First-principles data

compound & case & functional & remark & result \\
\hline
H-covered Si(110) & band of the bend of SiH bonded to Ge and two Si (2 modes per cell) at the reacting site after the step H* + H* → H2(g) (at two bonded surface atoms (Ge-H and Ge-H)), 1.3 nm² cell & rev-vdW-DF2 & not checked against measurements; the product may have lower forms & IR intensity per cell from the dynamic dipole normal to the surface 1.1 km/mol \\
α-cristobalite SiO$_{2}$(101) surface with 4.9 single silanol groups per nm² & band of the bend of OH bonded to Si (mixed with the motion of the slab's own bonds; Si-O stretch of OH bonded to Si; 8 modes per cell), 1.6 nm² cell & HSE06-D3(BJ) & not checked against measurements & IR intensity per cell from the dynamic dipole normal to the surface 790 km/mol \\
β-Si$_{3}$N$_{4}$(0001) with 6.0 NH$_{2}$/nm² and 6.0 NH/nm² & band of the rock of CH3 bonded to Si (the highest in wavenumber of 3 such; 3 modes per cell) at the reacting site after the step N-H* + SiMe3Cl → N-SiMe3* + HCl, 1.5 nm² cell & DFT-PBEsol & not checked against measurements; the product may have lower forms; rough, from few k-points & per-cell infrared absorption intensity summed over x and y in the surface plane 410 km/mol \\
($\bar{1}$11) facet of monoclinic HfO$_{2}$ hydroxylated to 2.3 terminal and 2.3 bridging OH sites per nm² & band of the O-H stretch of weakly hydrogen-bonded OH bonded to Hf (one mode per cell) at the reacting site before the step (O)2HfCl2* + H2O → (O)2HfCl(OH)* + HCl (earlier: HfCl4 binds at O-H and loses Cl as HCl, then the grafted group loses Cl as HCl to another O-H), 1.3 nm² cell & DFT-PBEsol & not checked against measurements & IR intensity per cell from the dynamic dipole normal to the surface 18 km/mol \\
hydroxylated (0001) surface of α-Al$_{2}$O$_{3}$ at OH coverages of 5.1 nm⁻² (terminal) and 5.1 nm⁻² (bridging) & band of the antisymmetric Al-O stretch of OH bonded to three Al (mixed with the skeletal bend at OH bonded to three Al; bend of OH bonded to Al; 7 modes per cell), 1.4 nm² cell & rev-vdW-DF2 & not checked against measurements & IR intensity per cell from the dynamic dipole normal to the surface 2.0 km/mol \\